Calculated properties

adsorbate-free α-Al2O3(0001) surface, reaction H2S → SH* + H* (dissociative adsorption), 1.37 nm² slab cell
functional: r2SCAN+rVV10
Bader charge of the reacting O atom at the transition state: -1.63 e
Bader charge of the reacting Al atom at the transition state: 2.55 e
Bader charge of the reacting S atom at the transition state: -0.43 e
Bader charge of the reacting H atom at the transition state: 0.37 e

hydroxylated monoclinic HfO2(-111), with 2.3 terminal OH and 2.3 bridging OH per nm², reaction O-H* + (O)2Hf(NMe2)2* → (O)3Hf(NMe2)* + HNMe2 (later ligand exchange; following O-H* + Hf(NMe2)4 → O-Hf(NMe2)3* + HNMe2 and then O-H* + O-Hf(NMe2)3* → (O)2Hf(NMe2)2* + HNMe2; the grafted Hf is bonded to four O of the surface), 1.31 nm² cell
functional: r2SCAN+rVV10
Bader charge of the reacting O atom at the transition state: -1.34 e
Bader charge of the reacting H atom at the transition state: 0.56 e
Bader charge of the reacting Hf atom at the transition state: 2.56 e
Bader charge of the reacting N atom at the transition state: -1.25 e

SiO2(101) (α-cristobalite, 4.9 single silanols/nm²), reaction O-H* + Si2Cl6 → O-SiCl3* + SiHCl3 (first ligand exchange; SiCl3 = trichlorosilyl), periodic cell with a 1.63 nm² cross section
functional: r2SCAN+rVV10
remark: charges from the smooth valence density
Bader charge on the reacting O atom in the transition state: -1.57 e
Bader charge on the reacting H atom in the transition state: 0.62 e

Cu2O(100) with 5.6×10¹⁴ cm⁻² bridging OH (copper native oxide model), reaction O-H* + SiMe3(NMe2) → O-SiMe3* + HNMe2 (SiMe3(NMe2) = (dimethylamino)trimethylsilane), lateral cell area: 1.43 nm²
functional: r2SCAN+rVV10
Bader charge of the reacting O atom at the transition state: -1.19 e
Bader charge of the reacting H atom at the transition state: 0.48 e
Bader charge of the reacting Si atom at the transition state: 2.96 e
Bader charge of the reacting N atom at the transition state: -1.35 e

bare Ru(0001), reaction RuO4 → RuO3* + O* at a full inhibitor layer of HCOOH (bound by HCOOH → CHO2* + ½ H2; 7.6 per nm²), less one molecule per cell,, 1.57 nm² cell
functional: r2SCAN+rVV10
remark: its electronic state is in doubt; the inhibitors move aside, over an unknown barrier
Bader charge of the reacting O atom at the transition state: -0.92 e

AlN(0001) with a mixed termination of 75% Al–OH and 25% Al–H2O, etch step *Al + *OH + HF(g) → *Al-F + H2O(g) (HF turning OH into H2O), lateral cell area of 1.00 nm²
functional: r2SCAN+rVV10
remark: the polar slab has an unscreened field; the surface is metastable, as it has a lower form
Bader charge of the reacting O atom at the transition state: -1.43 e
Bader charge of the reacting F atom at the transition state: -0.80 e
Bader charge of the reacting H atom at the transition state: 0.70 e

amorphous Si3N4 surface with 4.3 NH2 nm⁻² and 4.3 NH nm⁻², reaction [C2F3O2]* + Ru(tmm)(CO)3 → [C2F3O2]Ru(tmm)(CO)2* + CO (Ru(tmm)(CO)3 = tricarbonyl(trimethylenemethane)ruthenium) at a full inhibitor layer of CF3COOH (bound by CF3COOH + NH2* → C2O2F3* + NH3; 3.4 per nm²), less one molecule per cell,, lateral cell area: 1.16 nm²
functional: r2SCAN+rVV10
remark: an unconfirmed saddle; one patch of a glass that a learned potential made; the slab has a lower form
Bader charge of the reacting O atom at the transition state: -1.20 e
Bader charge of the reacting Ru atom at the transition state: 0.88 e
Bader charge of the reacting C atom at the transition state: 1.16 e

a-Ta2O5 surface with OH coverage of 4.7 nm⁻², etch step *Ta + *OH + HF(g) → *Ta-F + H2O(g) (HF turning OH into H2O), at a site with one Ta that starts bonded to O at 1.88, O at 1.93, O at 1.98, O at 2.01, O at 2.02 and O at 2.14 Å, 1.27 nm² cell
functional: r2SCAN+rVV10
remark: one patch of a glass that a learned potential made; the saddle covers only a later part of the step; the surface is metastable, as it has a lower form; charges from the smooth valence density
Bader charge of the reacting O atom at the transition state: -1.29 e
Bader charge of the reacting F atom at the transition state: -0.80 e
Bader charge of the reacting H atom at the transition state: 0.71 e